Calculated properties

| Formula | Symmetry | Method | Remark | Energy of mixing from Bi2Se3 and Sb2Se3 in the R-3m structure [meV/atom] |
|---|---|---|---|---|
| BiSb5Se9 | Cm | PBEsol+D3(BJ) | doubtful: it includes the strain energy of another functional's geometry | 2.278 |